Computed values

## yttrium uranium oxide Y₆UO₁₂ [R-3]
HISS results
theoretical E_gap: 4.67 eV